Compound & Space group & System & Functional & Remark & Result \\
\hline
Mo₂OsB₂ & Pnnm & r²SCAN geometry, c < a < b setting & r2SCAN with spin–orbit coupling + Boltzmann transport with a constant mean free path & the same calculation in r2SCAN missed its lab check & apparent Hall density at T = 295 K based on the magnitude of the average R_H 29.5 ×10²² cm⁻³; carrier Hall mobility normalised to a mean free path of 1 nm at 295 K 0.149 cm²/(V s) \\
lone copper adatom on a pseudomorphic Ir monolayer film on Ru(0001) & - & - & RPBE & not checked against measurements; the added element's arrangement is assumed & activation energy for adatom hopping along the easiest direction 0.111 eV \\
monoclinic HfO2 & P21/c & Mo on Hf's site, charge -1, spin 3/2, about C1 symmetry, nucleus: Hf with 7 O at 2.05 to 2.26 Å, 3.38 Å from the atom with the most spin & PBEsol on HSE06 geometries & hardly checked against measurements for such a metal; the isotropic part lacks core polarization & ¹⁷⁷Hf Fermi contact hyperfine interaction 5.67 MHz; axial part (A∥ − A_iso)/2 of the ¹⁷⁷Hf hyperfine tensor -0.15 MHz \\
reduced-density amorphous InGaZnO₄ (ρ = 5.53 g cm⁻³) & - & O atom (bonded to 1 Ga and 3 Zn at 1.96 to 2.11 Å), pristine structure from quench run 3 & r2SCAN with semicore states & such values missed their lab check; a learned potential made the glass & C_Q(¹⁷O) 1.77 MHz \\
MoCp(CO)(NO) adsorbed on Mo(111) & - & - & rev-vdW-DF2 & - & net charge of the adsorbed species by Bader analysis -1.97 e; work function shift on adsorption at 1 adsorbate per 1.55 nm² -0.28 eV; largest harmonic frequency of the adsorbed species 3155 cm-1 \\
isolated system of one neutral beryllium atom and one neutral silver atom & - & most stable electronic state found & scalar-relativistic r2SCAN & - & energy of the next electron configuration found above the lowest at 0.125 Å separation 0.74 eV; energy of the next electron configuration found above the lowest at 0.15 Å separation 0.69 eV; energy of the next electron configuration found above the lowest at 0.2 Å separation 0.39 eV; energy of the next electron configuration found above the lowest at 0.5 Å separation 0.85 eV; energy of the next electron configuration found above the lowest at 0.6 Å separation 0.54 eV; energy of the next electron configuration found above the lowest at 0.7 Å separation 0.33 eV \\
HCOOH* → CHOH* + O* on Rh(111) & - & - & optB88-vdW//rev-vdW-DF2 & the same calculation in rev-vdW-DF2 missed its lab check & activation energy (E_a) relative to the adsorbed reactant state 1.04 eV; apparent activation barrier, referenced to the gas-phase reactant 0.27 eV \\
amorphous Ta₂O₅ with 4.7 OH/nm² & - & MoO2Cl2 adsorbed on a full inhibitor layer of trimethoxy(propyl)silane (bound by Si(nPr)(OMe)3 + H* → SiC5H13O2* + CH4O; 1.6 per nm²), 1.27 nm² of surface per supercell & transition-state theory on HSE06-D3(BJ)//r2SCAN+rVV10 & not checked against measurements; one patch of a glass that a learned potential made; the slab has a lower form; with estimated vibrations & Arrhenius E_a for molecular desorption at 400 °C 1.04 eV; log10 of the molecular desorption rate constant in s⁻¹ at 250 °C 7.8; log10 of the molecular desorption rate constant in s⁻¹ at 400 °C 10.0; log10 of the molecular desorption rate constant in s⁻¹ at 550 °C 11.4 \\
β-Si3N4(0001) with 6.0 OH and 6.0 NH per nm² & - & ordered monolayer of the silanetriol C18H40O3Si (O-H* + R-Si(OH)3 → O-Si(OH)2R* + H2O, R = octadecyl) & rev-vdW-DF2 & this kind of calculation missed its lab check; the silanes aren't cross-linked & surface coverage giving the lowest energy per molecule, out of 2 and 4 2.00 molecules/nm² \\
magnesium- and tantalum-codoped wurtzite AlN, with 25% and 12.5% of cation sites occupied, respectively & - & (0001) film, equibiaxial strain +1%, one SQS realization (Al₃₀Mg₁₂Ta₆N₄₈), single polarization domain & r²SCAN & not checked against measurements & stress-form piezoelectric constant (e33) 2.28 C/m2; stress-form piezoelectric constant (e31) -0.48 C/m2; stress-form piezoelectric constant (e15) -0.18 C/m2; e31,f -1.69 C/m2 \\
amorphous indium gallium zinc oxide with an atomic ratio of In:Ga:Zn = 1:4:1 & - & H atom (of a hydroxyl; nearest O at 0.993 and 1.68 Å; its O has Ga at 1.96 Å (which has 5 O), In at 2.26 Å (6 O)) at interstitial H (charge -1; as a hydroxyl; nearest metals Ga at 2.6 Å, In at 2.7 Å, In at 2.8 Å, In at 2.9 Å and Zn at 2.9 Å) & HSE06 on r2SCAN geometries & such values missed their lab check, which had only other elements; a learned potential made the glass; metals trap two of the electrons, and in HSE06 such forms are almost never as stable as charge +1; includes a lasting rearrangement of the glass & nuclear quadrupole coupling constant C_Q of ²H 0.206 MHz; EFG asymmetry parameter η 0.04 \\
Al₂Ti & Cmmm & off-stoichiometric with 0.2 at% extra Al, axes chosen so that a < b & RPBE + dilute-defect thermodynamics & the same calculation in r2SCAN missed its lab check on diffusion in compounds; a lower path may exist; may not be converged with the cell's size & effective activation energy of Ti interstitial diffusion along the c axis at 300 °C (formation + migration) 5.89 eV \\
Ti impurity at the Σ5 (310)[001] symmetric tilt grain boundary in face-centered cubic Al & - & lowest-energy interstitial site, one solute atom per 1.01 nm² & r²SCAN & this method missed its lab check; may depend on the cell's size & energy change on moving the solute from a substitutional site in bulk Al to the segregation site 0.72 eV \\
diamond cubic Si & Fd-3m & interstitial As, charge 0, spin 1/2, about Cs symmetry, nucleus: Si with 4 Si at 2.36 to 2.39 Å, 3.04 Å from the atom with the most spin, mean of 2 alike & PBEsol on HSE06 geometries & - & atomic spin population (Voronoi partitioning) 0.021 electrons \\
regular As-As bond with added 2 H near the interface of Al2O3 on As-terminated In0.5Ga0.5As(001) & - & 1.2 Å inside the In₀.₅Ga₀.₅As from interface 1, where its top As-terminated (001) surface meets Al₂O₃ & r²SCAN & one site in one model; one charge is only metastable; the same calculation in HSE06 missed its lab check & thermodynamic charge-state transition energy (+1/0) from the valence band top of In₀.₅Ga₀.₅As -0.21 eV \\
TiSi2 & Fddd & B trapped at a vacancy of Si, B next to 3 Si and 3 Ti, including the vacancy's formation, B taken from α-rhombohedral B, removed Si referred to the pure element & PBEsol on rescaled r2SCAN geometries & not checked against measurements & E_sol (no ZPE) 2.19 eV \\
Al-terminated γ-TiAl(110) bearing a CO adlayer & - & slab area 1.37 × 10⁻¹⁴ cm² per cell & optB88-vdW//rev-vdW-DF2 & not checked against measurements & average adsorption energy per adsorbate at a coverage of 0.7 nm⁻² (negative if bound) -1.58 eV; average adsorption energy per adsorbate at a coverage of 2.9 nm⁻² (negative if bound) -1.68 eV; average adsorption energy per adsorbate at a coverage of 4.4 nm⁻² (negative if bound) -1.43 eV; average adsorption energy per adsorbate at a coverage of 5.8 nm⁻² (negative if bound) -1.34 eV; average adsorption energy per adsorbate at a coverage of 7.3 nm⁻² (negative if bound) -1.24 eV; average adsorption energy per adsorbate at a coverage of 8.8 nm⁻² (negative if bound) -1.17 eV \\
alpha-quartz silica & P3₂21 & F–Al defect pair (F(O)–Al(Si)), charge -1, spin 1/2, about C1 symmetry, nucleus: O with 1 Si at 1.58 Å and 1 Al at 1.73 Å, 3.31 Å from the atom with the most spin & HSE06 & this charge is never the stable one & ¹⁷O HFC principal value A_ii (lowest in magnitude) -39.8 MHz; oxygen-17 hyperfine interaction tensor eigenvalue with the middle absolute value -39.9 MHz; ¹⁷O principal hyperfine coupling constant (largest in magnitude) -48.3 MHz; core-polarization contribution to the ¹⁷O isotropic hyperfine coupling constant 1.28 MHz \\
threefold-coordinated Si atom (O_3≡Si•) near the interface of SiO₂ on Si(001) (model 3) & - & 3.6 Å into the amorphous SiO2 from interface 2, total charge 0, reaction: Si• + HCl → Si-Cl + H & r2SCAN + transition-state theory with a kT/h prefactor & one path at one site in one model; the released atom ends up bonded, not free; not checked against measurements & log10(k_forward [s⁻¹]), ZPE included, at 125 °C 7.1; log10(k_forward [s⁻¹]), ZPE included, at 400 °C 9.7 \\
gas-phase reaction GaH2Ph → GaH2 + Ph & - & - & ωB97M(2)//PBE0-D3(BJ) & not checked against measurements & bond dissociation enthalpy at 298 K 372.8 kJ mol⁻¹ \\
free-standing (001) slab of polar orthorhombic (Pca21) ZrO₂ with 6 cation layers & - & polar c axis, +3% in-plane biaxial strain, 1 OH⁻ on the P+ face and 1 H⁺ on the P− face per 28 Å² & LDA on r2SCAN+rVV10 geometries & not checked against measurements; includes the effect of the field from its faces' net charge; rough, as the bare film leaves this phase & reaction energy relative to the bare film per pair of charges added to the surfaces, with uptake of H₂O (negative if favorable) -0.389 eV \\
gaseous AlCpH & - & name: (cyclopentadienyl)hydridoaluminium & r2SCAN-D4//ωB97X-D3(BJ) & not checked against measurements & ionisation energy (vertical) 6.57 eV; adiabatic ionization potential 5.48 eV; vertical electron affinity 0.10 eV; adiabatic electron affinity (AEA) for forming the rearranged anion 0.93 eV; vertical photodetachment energy of the anion in its rearranged form 1.80 eV \\
bilayer of H-WSTe (S-W-Te from the bottom) on MoSe2 in AbA AbA stacking & - & site order bottom to top, uppercase = anion, coherently strained layers & HSE06-D3(BJ) on r2SCAN+rVV10 geometries & not checked against measurements; sensitive to the layer spacing, which this method didn't relax & energy difference ΔE with respect to the AbA BcB stacking order 146.87 meV per unit cell \\
Si-N cleavage reaction in silicon nitride wet etching by aqueous NH₂O⁻ (model cluster Si(NH₂)₃-NH₂) & - & 3 extra explicit H2O, [etchant] = 1 M, associative pathway & ωB97M-V/SMD//B3LYP-D4 & this method missed its lab check; ωB97M-V's Si-N barriers are far below those from measured etch rates & effective activation Gibbs energy at 25 °C (maximum rise above the lowest preceding minimum, reactants included) 51.8 kJ mol⁻¹; common logarithm of the transition-state theory (TST) rate per bond per second in 1 molar etchant at 25 °C 3.7; log k_2 (Eyring, per bond, k_2 in M⁻¹ s⁻¹, 25 °C, infinite dilution) 3.7 \\
the gas-phase reaction Zr(nPr)4 → ZrH(nPr)3 + propene & - & - & PBE0-D3(BJ) & not checked against measurements & reaction enthalpy ΔH_r at T = 298 K 120.5 kJ mol⁻¹; ΔS_rxn at 298 K and 1 bar 164 J/(mol K) \\
amorphous oxide of In and Zn in the atomic ratio 5:1 & - & In atom (bonded to 5 O; to 4 O without the defect; 3.95 Å from the defect) at an O vacancy (charge +2; the missing O was bonded to 4 In; nearest metals In at 2.1 Å, In at 2.2 Å, In at 2.4 Å, In at 2.8 Å and In at 3.6 Å) & LAK on r2SCAN geometries & such values missed their lab check, which had only other elements; a learned potential made the glass; the sign means little, as η is near 1 & nuclear quadrupole interaction constant C_Q(¹¹⁵In) 132 MHz \\
gas-phase reaction SeMe(SMe) → SeMe + SMe & - & - & r2SCAN-D4//PBE0-D3(BJ) & not checked against measurements & bond dissociation enthalpy at 298 K 228.7 kJ mol⁻¹ \\
freestanding (112)-oriented tetragonal Hf₀.₅Zr₀.₅O₂ (P42/nmc) thin film with a thickness of 8 cation layers & - & clean film at a biaxial strain of +1.5%, Hf planes alternating with Zr planes, indexed to a 3.6 × 3.6 × 5.2 Å bulk cell & HSE06 on r2SCAN+rVV10 geometries & not checked against measurements; it may have no barrier to the lower form; only metastable; the k-mesh can miss a band edge & bulk-referenced electron affinity (average of the two surfaces) 1.99 eV \\
gaseous TiFCl3⁻ & - & doublet, anion of: trichlorofluorotitanium & ωB97X-D3(BJ) & - & ZPE 0.141 eV; highest ν_harm 661 cm-1 \\
gaseous NbMe & - & name: methylniobium & ωB97M-V//ωB97X-D3(BJ) & not checked against measurements & ionisation energy (vertical) 6.67 eV; adiabatic ionization potential 6.60 eV; vertical electron affinity 0.65 eV \\
gas-phase ion-pair formation e⁻ + MoCp(NH2) → MoCp⁺ + NH2⁻ + e⁻ & - & - & PBE0-D3(BJ)//ωB97X-D3(BJ) & not checked against measurements & 0 K thermochemical threshold energy 9.42 eV \\
Lu₃Ir₃Ga₈ & Immm & r2SCAN-relaxed structure, a < b < c & LAK + Boltzmann transport with a constant relaxation time & the same calculation in r2SCAN missed its lab check on Hall coefficients for a constant mean free path; the mean Hall coefficient's sign depends on the scattering that is assumed; so anisotropic that a polycrystal's value can lie far from the mean & ordinary R_H (B ∥ a, B → 0, 295 K) -6.04 ×10⁻¹⁰ m³/C; weak-field ordinary Hall coefficient at 295 K with the magnetic field along the b axis -1.88 ×10⁻¹⁰ m³/C; normal Hall coefficient at 295 K in a weak magnetic field parallel to c (negative for n-type conduction) -0.250 ×10⁻¹⁰ m³/C; ordinary R_H at 295 K (low-field limit, directional average, negative if electron-like) -2.72 ×10⁻¹⁰ m³/C \\